Calculated properties

[PBEsol on r²SCAN+rVV10 geometries] MgO in the rock-salt structure with Be occupying 2 of the 16 Mg sites in the cell, one quasi-random cell, (111) film clamped to the lattice of TiN, space group P1, pseudocubic axes a ≤ b ≤ c (remark: not checked against measurements): mean Born effective charge of Be along a = 1.89 e, mean Born effective charge of Be along b = 1.89 e, mean Born effective charge of Be along c = 1.94 e, mean Born effective charge of Mg along a = 1.97 e, mean Born effective charge of Mg along b = 1.97 e, mean Born effective charge of Mg along c = 1.97 e
[PBEsol on r²SCAN+rVV10 geometries] anatase TiO2 supercell of 8 formula units with 1 Be and 2 Ta substituting for Ti, lowest-energy configuration found, zero stress, space group P1, axes of the ideal anatase cell with a ≤ b (remark: not checked against measurements): mean Born effective charge of Be along a = 2.58 e, mean Born effective charge of Be along b = 2.09 e, mean Born effective charge of Be along c = 2.29 e, mean Born effective charge of O along a = -2.94 e, mean Born effective charge of O along b = -3.03 e, mean Born effective charge of O along c = -2.64 e
[PBEsol on r²SCAN+rVV10 geometries] rock-salt MgO with 2 Be for Mg in 16 formula units, one quasi-random cell, (001) film clamped to the lattice of VN, space group P1, pseudocubic axes a ≤ b (remark: not checked against measurements): mean Born effective charge of Be along a = 1.98 e, mean Born effective charge of Be along b = 2.05 e, mean Born effective charge of Be along c = 1.93 e, mean Born effective charge of Mg along a = 1.95 e, mean Born effective charge of Mg along b = 1.95 e, mean Born effective charge of Mg along c = 1.97 e
[PBEsol on r²SCAN+rVV10 geometries] MgO in the rock-salt structure with Be occupying 4 of the 16 Mg sites in the cell, (111) epilayer with +2% biaxial strain, single SQS realization, P1 symmetry, pseudocubic lattice constants a ≤ b ≤ c (remark: not checked against measurements; for one orientation of the dopants): mean Born effective charge of Be along a = 1.82 e, mean Born effective charge of Be along b = 1.84 e, mean Born effective charge of Be along c = 1.78 e, mean Born effective charge of Mg along a = 1.99 e, mean Born effective charge of Mg along b = 1.99 e, mean Born effective charge of Mg along c = 1.99 e
[PBEsol on r²SCAN+rVV10 geometries] MgO in the rock-salt structure with Be occupying 2 of the 16 Mg sites in the cell, (111) epilayer with -2% biaxial strain, single SQS realization, P1 symmetry, pseudocubic lattice constants a ≤ b ≤ c (remark: not checked against measurements): mean Born effective charge of Be along a = 1.98 e, mean Born effective charge of Be along b = 1.98 e, mean Born effective charge of Be along c = 2.04 e, mean Born effective charge of Mg along a = 1.95 e, mean Born effective charge of Mg along b = 1.95 e, mean Born effective charge of Mg along c = 1.95 e